DFT-HSE06 run on trigonal Co2Zn2Si (P-3m1) finished: calculated E_gap = 0.00 eV